{"formula": "KDyTi2O6", "sg": "Pmc21, #26", "xc": "r2SCAN, of the electrons alone, at long wavelengths", "index of refraction": 2.312, "optical birefringence": 0.098}
{"formula": "K3Sc(BO3)2", "sg": "P-3m1", "xc": "r2SCAN, of the electrons alone, at long wavelengths", "index of refraction": 1.667, "optical birefringence": 0.133}
{"formula": "KHoTi2O6", "sg": "Cmmm", "xc": "r2SCAN, of the electrons alone, at long wavelengths", "index of refraction": 2.380, "optical birefringence": 0.042}
{"formula": "Li2MgTiO4", "sg": "C2", "xc": "r2SCAN, of the electrons alone, at long wavelengths", "index of refraction": 2.076, "optical birefringence": 0.036}